Calculated properties

With GGA-PBEsol, we obtain for cubic aluminium arsenide (F-43m) (in hydrostatic tension) (remark: not checked against measurements) an ideal hydrostatic tensile strength (first maximum of the true stress) of 11.8 GPa and a nominal mean linear strain at the stress peak of 16 %.